GGA-PBEsol run on isolated Cu adatom at the B-type step (triangular microfacet) on Mg(0001) (remark: the adatom is metastable, as it's lower once it enters or rearranges the surface) finished: energy at the step's foot relative to the terrace = -0.793 eV
PBEsol on r2SCAN geometries run on monoclinic HfO2(001) between Ti3AlC(001) electrodes, N on O's site (1.7 Å into the monoclinic HfO2(001) from the electrode's outer plane; nearest its centre are N at 0.0 Å, Al at 1.9 Å and Hf at 2.0 Å) in a stack (remark: atoms' shifts narrowly missed their lab check; one small model of the interface; atoms move off their sites; the stack's own moments are left out) finished: initial-state O 1s binding-energy shift caused by the defect (one atom 3.7 Å from the defect's centre) = -0.05 eV, initial-state Al 2p binding-energy shift caused by the defect (one atom 3.7 Å from the defect's centre) = 0.06 eV, initial-state Ti 2p binding-energy shift caused by the defect (one atom 3.9 Å from the defect's centre) = 0.00 eV
ωB97M-V/SMD//B3LYP-D4 with no outer waters and a literature proton hydration energy run on H⁺-releasing reaction of aqueous [Ce(C2O4)2(H2O)4]⁻ to [Ce(C2O4)2(OH)(H2O)2]²⁻ + H2O + H⁺, ligand, in any protonation state: oxalate (remark: this method missed its lab check; the method's mean absolute error on like measurements is 4.1 log units) finished: pKa at 25 °C = 12.8, standard Gibbs energy of reaction at 25 °C = 73.3 kJ/mol
r2SCAN+rVV10 run on orthorhombic (Pca2_1) Hf0.5Zr0.5O2(111) ferroelectric capacitor with Ru(0001) electrodes at zero bias, 6 cation planes thick, ordered alloy, hcp Ru strained to fit the film, abrupt single-domain model, polarization counted from cubic fluorite, with Hf in place of all the outermost cations at its top interface, polarized away from the top interface (remark: not checked against measurements) finished: shift of the top interface's electron barrier from the stoichiometric interface's = -0.06 eV
r²SCAN run on monoclinic hafnium oxide, Ti-H pair (Ti_Hf–H_i), total magnetization (μB): 1 for q = -2, 2 for q = -3 (remark: the pair isn't bound at some charges; one charge would lose its carrier to a band) finished: mass-weighted displacement ΔQ between the charge states (-2/-3) = 1.52 amu^½ Å, largest displacement of an atom between the charge states (-2/-3) = 0.14 Å
harmonic transition-state theory on optB88-vdW//rev-vdW-DF2 run on F loss from SiH2F2* to give SiH2F* and F* on the Si-terminated (210) facet of HfSi (axis convention b < c < a) (remark: the same calculation in rev-vdW-DF2 missed its lab check on barriers; no saddle, as the path falls straight to the products) finished: log10 of the forward rate constant in s⁻¹ (200 °C) = 11.1, log10 of the forward rate constant in s⁻¹ (300 °C) = 11.4, log10 of the forward rate constant in s⁻¹ (400 °C) = 11.6, log10 of the backward rate constant in s⁻¹ (300 °C, per site at unit coverages) = 10.2, log10 of the reaction probability per collision from the gas (300 °C) = 0.0
LAK on r2SCAN geometries run on non-crystalline Ga2O3, O atom (bonded to 3 Ga at 1.84 to 1.93 Å), quenched structure 6, no defects (remark: such values missed their lab check; a learned potential made the glass) finished: quadrupole coupling C_Q of ¹⁷O = 5.00 MHz
LAK with a full core hole on r2SCAN geometries run on amorphous Ga-Zn oxide (Ga:Zn = 2:1), O atom (neighbours Ga at 1.80 Å (which has 4 O), Ga at 1.81 Å (4 O), Zn at 1.94 Å (4 O); 2.79 Å from the defect) at an O vacancy (charge +2; the missing O was bonded to 2 Ga and 1 Zn; nearest metals Zn at 2.2 Å, Ga at 2.7 Å, Ga at 3.3 Å, Ga at 3.5 Å and Zn at 3.5 Å), 1 eV broadening, energy scale calibrated to ZnO's measured peak (remark: such values missed their lab check; a learned potential made the glass) finished: onset of the O K-edge absorption (where the cross-section reaches 0.25 Mb) = 532.76 eV, centroid of the O K-edge absorption (over 528 to 548 eV) = 538.86 eV, peak energy of the O K-edge absorption (1st of 3 peaks) = 534.8 eV, peak energy of the O K-edge absorption (2nd of 3 peaks) = 537.8 eV, peak energy of the O K-edge absorption (3rd of 3 peaks) = 542.4 eV
r2SCAN+rVV10 run on GaN(10-10):OH,H (one OH per top Ga, one H per top N) with 4.1 OH nm⁻² → Cl, removal of one surface atom as GaCl3(g), surface unit cell of 0.99 nm² (remark: not checked against measurements; an upper bound) finished: removal energy (at the easiest site found, with any ligands taken from the surface) = 6.44 eV
r2SCAN with semicore states run on amorphous In-Ga-Zn oxide (In:Ga:Zn = 1:2:1), Zn atom (bonded to 4 O at 1.92 to 2.03 Å), defect-free, quenched sample 8 (remark: such values missed their lab check; a learned potential made the glass; the sign means little, as η is near 1) finished: quadrupole coupling C_Q of ⁶⁷Zn = -18.0 MHz
RPBE on r2SCAN geometries run on low-cristobalite SiO2(101) carrying 4.9 non-geminal silanols per nm², with 2.5 HF per nm² added, one impact of a neutral 25 eV Ar atom, perpendicular incidence, target point 0.1 Å from the highest Si, line 0.65 Å from F lying 0.4 Å above the top and 0.10 Å from Si lying 1.1 Å below the top, substrate at 0 K (remark: not checked against measurements; a longer run might end differently; one trajectory, not a mean) finished: lasting energy change (of the relaxed slab and whatever left it, at rest, over the untouched slab and the free projectile) = 1.92 eV
HSE06 run on cubic yttrium oxide [Ia-3, no. 206], Ca-Zr pair (Ca_Y–Zr_Y), charge -1, spin 1/2, on the Y site with 6 O at a mean 2.28 Å and the Y site with 6 O at a mean 2.28 Å, about C1 symmetry, nucleus: O with 1 Zr at 2.17 Å, 2 Y at 2.26 to 2.35 Å and 1 Ca at 2.44 Å, 2.17 Å from the atom with the most spin finished: isotropic ¹⁷O hyperfine coupling a = -14.3 MHz, axial ¹⁷O hyperfine coupling b (A∥ = a + 2b) = -1.78 MHz, quadrupole coupling eQVzz/h of ¹⁷O = -1.42 MHz, field-gradient asymmetry η = 0.58, net spin on the atom (in its Voronoi cell) = 0.014 electrons, net s spin on the atom (in its PAW sphere) = 0.002 electrons